Calculated properties

PBE gives Fe2O(SO4)F2 [Ima2] a magnetic moment of 0.00 Bohr magnetons per atom. r2SCAN gives ScNi₄Be [P6/mmm] a magnetic moment of 0.00 Bohr magnetons per atom.